First-principles data

According to optPBE-vdW, a (010) slab of SrPdNiAl5 (space group Imm2, orthorhombic) (10.8 Å film) (remark: doubtful: it includes the strain energy of another functional's geometry) has a surface formation energy of 1.33 J/m2.
At the non-SCC DFTB (tight binding) level, a (010) slab of carborundum (space group Amm2, orthorhombic) (15.7 Å film) shows a surface formation energy of 2.05 J/m2. Measurements on SiC (phase not stated) find a mean surface energy of 2.8 J/m² (ceramic).
According to GGA-PBEsol, a (11-20) slab of ordered In0.5Al0.5As0.5Sb0.5 (space group R3m, rhombohedral) (6.5 Å film) has a surface formation energy of 0.56 J/m2.
At the optPBE-vdW level, the (001) surface of Sc4FeTe (space group C2/c) (10.1 Å film) (remark: doubtful: it includes the strain energy of another functional's geometry) shows a surface formation energy of 1.31 J/m2.